First-principles data

- wurtzite GaN in P63mc, B on Ga's site next to Fe on Ga's site, charge 0, spin 5/2, about C1 symmetry, nucleus: Ga with 4 N at 1.95 to 1.96 Å, 3.24 Å from the atom with the most spin: PBEsol on HSE06 geometries ⁶⁹Ga quadrupolar coupling constant CQ -2.39 MHz, spin density integrated over the atom's Voronoi cell 0.013 electrons
- Ga-Zn-O in the amorphous phase (Ga:Zn at. ratio 5:1), Zn atom (with a share of the trapped electrons; neighbours O at 2.05, 2.08 and 2.13 Å; nearest metal Ga at 2.60 Å; 1.84 Å from the defect) at an O vacancy (charge 0; the missing O was bonded to 2 Ga and 1 Zn; nearest metals Ga at 1.3 Å, Zn at 1.8 Å, Ga at 2.4 Å, Ga at 2.9 Å and Zn at 3.5 Å): DFT (r2SCAN) (remark: a learned potential made the glass) change in s-orbital occupation in the atomic sphere relative to the same atom in the defect-free structure 0.05
- In-Ga-O in the amorphous phase (In:Ga at. ratio 2:1), O atom (neighbours Ga at 1.85 Å (which has 4 O), In at 2.19 Å (5 O), In at 2.20 Å (6 O), In at 2.39 Å (6 O); 2.52 Å from the defect) at an O vacancy (charge +2; the missing O was bonded to 3 In; nearest metals In at 1.8 Å, In at 2.1 Å, In at 2.5 Å, In at 3.3 Å and Ga at 3.3 Å), broadening of 1 eV, energy axis shifted so the ZnO peak matches experiment: r²SCAN with a full core hole (remark: not checked against measurements; a learned potential made the glass; includes a lasting rearrangement of the glass) cross section at the 1st of 3 maxima in the O K-edge NEXAFS spectrum 1.30 Mb, oxygen K-edge photoabsorption cross section at peak 2 of 3 0.75 Mb, oxygen K-edge X-ray absorption cross section at peak 3 of 3 0.62 Mb
- Si vacancy near the interface of a SiO2 layer on 4H-SiC(1-100), site coordinated to 4 C in the 4H-SiC layer, at a distance of 2.1 Å from interface 2: HISS (remark: one site in one model; a metastable level in HSE06; the defect moves or rebonds away from this site; includes a wider rearrangement of the stack; the same calculation in HSE06 missed its lab check) thermodynamic transition level ε(0/-1) relative to the 4H-SiC valence band maximum 3.37 eV
- gaseous AlH2(NMe3), name: dihydrido(trimethylamine)aluminium: G0W0@ωB97X-D3(BJ)//ωB97X-D3(BJ) (remark: not checked against measurements) IE of occupied level 1, numbered from the top with degenerate levels merged 6.4 eV, IE of occupied level 2, numbered from the top with degenerate levels merged 9.9 eV, IE of occupied level 3, numbered from the top with degenerate levels merged 10.1 eV, IE of occupied level 4, numbered from the top with degenerate levels merged 10.9 eV, IE of occupied level 5, numbered from the top with degenerate levels merged 11.1 eV, IE of occupied level 6, numbered from the top with degenerate levels merged 12.8 eV
- gaseous MnCp(CO)(NH3), name: ammine(carbonyl)(cyclopentadienyl)manganese: binary-encounter-Bethe (BEB) theory on Hartree-Fock orbitals with an ωB97M-V threshold (remark: not checked against measurements; a ground state's spin is unsure) total electron ionization (EI) cross-section maximum 20.4 Å², electron energy at the ionization cross section maximum 81 eV
- Ge(111), with one H on each top Ge atom, reaction Ge-H* + Ti(NMe2)4 → Ge-Ti(NMe2)3* + HNMe2 (ligand exchange on a hydrogen-ended surface), 1.25 nm² cell: ωB97M-V//r²SCAN+rVV10 (remark: not checked against measurements) energy change on going from the separated reactants to the separated products -0.39 eV
- decomposition of surface-bound CH3CH(CH3)OH to surface-bound CH3CH(CH2)OH and H on Rh(111) with 9.9 coadsorbed F atoms per nm², slab area 1.01 × 10⁻¹⁴ cm² per cell: harmonic transition-state theory on rev-vdW-DF2 (remark: this method missed its lab check on clean surfaces' barriers; may be too fast, as any rise to the separated fragments isn't counted) log10 of the forward rate constant in s⁻¹ at 200 °C 5.5, log10 of the forward rate constant in s⁻¹ at 300 °C 6.8, log10 of the forward rate constant in s⁻¹ at 400 °C 7.7
- cubic In2O3, Cd_In, In site surrounded by 6 O atoms averaging 2.19 Å away, m_tot(q = +1) = 2 μB, m_tot(q = 0) = 1 μB: DFT (r2SCAN) (remark: the same atoms are lower as another defect) configuration-coordinate difference ΔQ between the q = +1 and q = 0 equilibrium geometries 1.07 amu^½ Å, largest atom displacement on changing charge state, +1/0 0.06 Å
- cation-deficient wurtzite Zn0.67Mg0.33O with 6.25% of cation sites vacant to compensate Sc on 12.5% of cation sites, zero pressure, one Zn23Mg16Sc6O48 SQS, single-domain state: DFT-LDA (remark: not checked against measurements; functionals disagree widely) piezoelectric stress constant e33 2.78 C/m2
- reaction TiBr4(g) + 6 SiH2I2(g) → TiSi2(s) + 4 SiBrI3(g) + 6 H2(g): CCSD(T) with measured sublimation enthalpies and rev-vdW-DF2's formation energy of the solid ΔH(298 K) of reaction -0.69 eV
- gas-phase ion-pair formation e⁻ + SiCl(NMe2)2 → SiCl(NMe2)⁻ + NMe2⁺ (rearranged) + e⁻: B2GP-PLYP-D3(BJ)//ωB97X-D3(BJ) (remark: not checked against measurements) 0 K thermochemical limit for the reaction 7.51 eV
- Co on a Si site at the Σ5 (210)[001] symmetric tilt grain boundary of CaF2-type NiSi2, solute swapped for a Si atom 2.3 Å from the plane of the boundary, one per 1.30 nm² of boundary area: DFT (r2SCAN) (remark: not checked against measurements) ΔE_seg from a substitutional site in bulk NiSi2 (negative = attractive) -0.19 eV
- aqueous conversion of [Ca(C2HO4)(H2O)6]⁺ (dodecahedral, singlet, ligand bound by 2 carboxyl O, protonated at carboxyl O) to [Ca(C2HO4)(H2O)5]⁺ (pentagonal bipyramidal, singlet, ligand bound by 2 carboxyl O, protonated at carboxyl O), balanced by liquid water; ligand, in any protonation state: oxalate: PBE0-D3(BJ)/SMD//B3LYP-D4 with no outer waters (remark: not checked against measurements) standard Gibbs energy difference (products − reactants) at 25 °C -4.4 kJ/mol
- one Sr adatom on free-standing monolayer h-BN with a Stone-Wales defect, transition state for permeation through the layer: r²SCAN+rVV10 (remark: the atom heals the defect) sheet distortion energy (E_dist) 6.83 eV
- monoclinic ZrO2 in P2_1/c, no. 14, C_O, O site, CN = 4 (Zr), d_avg = 2.21 Å, M = 0 μB (q = 0), 1 μB (q = -1), metastable at q = 0: HISS (remark: one charge is never the lowest (negative U); this method missed its lab check) (0/-) thermodynamic transition level above the valence band edge 2.96 eV, (0/-) thermodynamic transition level below the conduction band edge 3.17 eV